Crystal & Space group & Case & Theory & Result & lab value \\
\hline
Sc$_2$TeS & R$\bar{3}$m, no. 166 & on the lattice of Y2TeS & PBEsol+SOC & density of electronic states g(E) within roughly 0.2 eV on either side of the Fermi level 0.535 states/eV per atom & - \\
LaTa$_2$Sn$_2$ & I4/mmm, no. 139 & - & LDA & density of electronic states g(E) within roughly 0.2 eV on either side of the Fermi level 0.385 states/eV per atom & - \\
Pt$_4$S & P$\bar{4}$2$_1$c, no. 114 & at 5 GPa & r2SCAN & density of electronic states g(E) within roughly 0.2 eV on either side of the Fermi level 0.469 states/eV per atom & - \\
PtNi$_4$ & I4/m, no. 87 & +0.8% biaxial strain in the (001) plane & v2-sregTM & density of electronic states g(E) within roughly 0.2 eV on either side of the Fermi level 1.288 states/eV per atom; spin polarization near the Fermi level -72.91 %; maximum local spin moment 0.708 Bohr magnetons & - \\
Ta$_3$Ru$_3$Pd$_2$ & Pmmm, no. 47 & - & PBEsol & density of electronic states g(E) within roughly 0.2 eV on either side of the Fermi level 0.729 states/eV per atom & - \\
Al$_4$BN$_4$P & R3m, no. 160 & - & r2SCAN & density of electronic states g(E) within roughly 0.2 eV on either side of the Fermi level 0.125 states/eV per atom & - \\
Ru$_2$RhNi$_2$Co$_5$ & R$\bar{3}$m, no. 166 & - & r2SCAN & density of electronic states g(E) within roughly 0.2 eV on either side of the Fermi level 0.862 states/eV per atom; spin polarization near the Fermi level -74.70 %; maximum local spin moment 2.193 Bohr magnetons & - \\
UZnGa & P63/mmc & - & HSE06 & density of electronic states g(E) within roughly 0.2 eV on either side of the Fermi level 0.468 states/eV per atom; spin polarization near the Fermi level -5.09 %; maximum local spin moment 2.438 Bohr magnetons & - \\
face-centered cubic Pt & - & - & PBEsol & density of electronic states g(E) within roughly 0.2 eV on either side of the Fermi level 1.784 states/eV per atom; mean carrier speed at the Fermi energy 4.391 10⁵ m/s; G$_H$ 66.74 GPa; Hill-averaged Young's modulus 186.1 GPa; C11 362.4 GPa; C12 257.9 GPa & shear modulus = 60.8 GPa (fcc (A1)), Young's modulus = 168 GPa (isotropic), C11 = 347 GPa (fcc), C12 = 250.7 GPa (single crystal, 300 K) \\
Sc$_4$ZrHg & P4/mmm, no. 123 & - & HSE06 & density of electronic states g(E) within roughly 0.2 eV on either side of the Fermi level 1.090 states/eV per atom & - \\
Sc6AlSn & P4/mmm & - & r2SCAN & density of electronic states g(E) within roughly 0.2 eV on either side of the Fermi level 1.700 states/eV per atom & - \\
Sc4Bi3Se & Cmmm & at 3 GPa & mBEEF & density of electronic states g(E) within roughly 0.2 eV on either side of the Fermi level 0.344 states/eV per atom & - \\